First-principles data

We ran DD-PBE0 on LiN3 [C2/m] and found that its theoretical band gap is 6.45 eV.

When Y3Sc2In2N7 [R-3m] is calculated with r2SCAN+D3(BJ)-ATM, the theoretical band gap is 1.16 eV.

We ran QSGW on Ca2AlTaO6 [Fm-3m] and found that its theoretical band gap is 6.71 eV.

When YScAlN3 [P3m1] (+0.8% uniaxial strain along [1-100]) is calculated with TASK, the theoretical band gap is 1.15 eV.

When NiSi2 [I4/mcm] (on the lattice of NiAl2) is calculated with r2SCAN meta-GGA, the theoretical band gap is 0.00 eV.

We ran HSE06+D3(BJ) on Hf2TiSe3Te3 [P3m1] (at 1.5 GPa) and found that its theoretical band gap is 0.00 eV.

We ran MVS on W2MoCr [Fm-3m] (on the lattice of V2MoCr) and found that its theoretical band gap is 0.00 eV.

We ran GW (G₀W₀@r2SCAN) on HgGa2S2Se2 [C2] (at 2 GPa) and found that its theoretical band gap is 2.46 eV.

We ran HSE06 hybrid DFT on Rb2YScSe4 [P2/m] and found that its theoretical band gap is 2.52 eV.

When CsNa2BiBr6 [R3] is calculated with DD-PBE0, the theoretical band gap is 5.50 eV.

When HfSn3S3Se5 [P3m1] (+1% uniaxial strain along [11-20]) is calculated with MGGAC, the theoretical band gap is 1.27 eV.

When ZnIn3PTe2Se2 [P1] is calculated with DSH, the theoretical band gap is 1.81 eV.

We ran DD-PBE0 on TiGeO4 [P2/c] and found that its theoretical band gap is 4.02 eV.

We ran HSE06 hybrid DFT on RuNiAgAl2 [I4mm] (+0.75% biaxial strain in the (001) plane) and found that its theoretical band gap is 0.00 eV.

When 3R-WSe2 is calculated with MS1, the theoretical band gap is 1.19 eV. When WSe2 (layer-type, P63/mmc) is measured, the band gap is 1.2 eV.

We ran vdW-DF on Sc2TeS [R3m] (+2% biaxial strain in the (11-20) plane, other dimensions held) and found that its theoretical band gap is 0.00 eV.

We ran GGA-PBEsol on MoRu2Ni2 [I4mm] (+3% shear strain between [001] and [110]) and found that its theoretical band gap is 0.00 eV.

When LaY2Cd [P4/mmm] (on the lattice of LaY2In) is calculated with HSE06 hybrid DFT, the theoretical band gap is 0.00 eV.

When ZrPtSe2Te2 [P3m1] is calculated with HSE06 hybrid DFT, the theoretical band gap is 0.00 eV.

When InI [Cmme] is calculated with HSE06+D3(BJ), the theoretical band gap is 0.00 eV.

When V6CN2 [P312] (on the lattice of Ta6CN2) is calculated with r2SCAN meta-GGA, the theoretical band gap is 0.00 eV.

When NaCl2F [P4/mmm] is calculated with DD-r2SCANH, the theoretical band gap is 4.95 eV.

When Sr4PbTe5 [I4/mmm] is calculated with HSE06 hybrid DFT, the theoretical band gap is 1.88 eV.

We ran GGA-PBEsol on Pb2MgSnS4 [P2/m] and found that its theoretical band gap is 0.00 eV.